## amorphous In-Ga-Zn oxide (In:Ga:Zn = 1:4:1), O atom (neighbours Ga at 1.89 Å (which has 4 O), Ga at 1.93 Å (4 O), Ga at 1.95 Å (4 O); 2.32 Å from the defect) at an O vacancy with one H 2.5 Å away (charge +1; as H on metal; the missing O was bonded to 3 Ga; the metals nearest to the vacant site are Ga at 1.8 Å, Ga at 2.2 Å, Ga at 2.3 Å, Zn at 2.8 Å and Ga at 3.1 Å)
HSE06 on r2SCAN geometries results
remark: such values missed their lab check; a learned potential made the glass
C_Q (e²qQ/h) of ¹⁷O: 6.86 MHz
EFG asymmetry parameter η: 0.17

## amorphous Ga-Zn-O with Ga:Zn = 2:1, O atom (bonded to 2 Ga and 1 Zn; to 3 Ga without the defect; 3.07 Å from the defect) at interstitial H (charge +1; as a hydroxyl; nearest metals Ga at 2.2 Å, Ga at 2.4 Å, Ga at 2.6 Å, Ga at 3.1 Å and Zn at 3.3 Å)
HSE06 on r2SCAN geometries results
remark: such values missed their lab check; a learned potential made the glass
C_Q (e²qQ/h) of ¹⁷O: -4.95 MHz

## amorphous In-Ga-O with In:Ga = 2:1, O atom (bonded to 3 In and 1 Ga; 3.09 Å from the defect) (the higher in coupling of 2 such) at an O vacancy holding one H (charge +1; as H on metal; the missing O was bonded to 2 In and 1 Ga; nearest metals Ga at 1.9 Å, In at 2.1 Å, In at 2.7 Å, In at 3.3 Å and In at 3.5 Å)
LAK on r2SCAN geometries results
remark: such values missed their lab check; a learned potential made the glass
C_Q (e²qQ/h) of ¹⁷O: 2.50 MHz

## amorphous In-Ga-O with In:Ga = 1:1, O atom (bonded to 3 Ga; 3.45 Å from the defect) at an O vacancy (charge 0; the missing O was bonded to 1 In and 2 Ga; nearest metals Ga at 1.5 Å, Ga at 1.7 Å, In at 2.3 Å, In at 3.5 Å and In at 3.6 Å)
LAK on r2SCAN geometries results
remark: such values missed their lab check; a learned potential made the glass
C_Q (e²qQ/h) of ¹⁷O: 3.06 MHz